At the r2SCAN+rVV10 level, C3H6N2O in I41/a shows a closest H–N contact distance of 1.02 Å, a closest C–H contact distance of 1.09 Å and a closest C–O contact distance of 1.24 Å.
At the r²SCAN level, Ga5FeY in P4/mmm shows an elastic shear modulus of 57.1 GPa, a modulus of elasticity of 140 GPa, a Poisson's ratio (μ) of 0.22, a volumetric mass density of 6.71 g cm⁻³, a bulk modulus under hydrostatic loading of 83.9 GPa and a universal elastic anisotropy index of 0.12.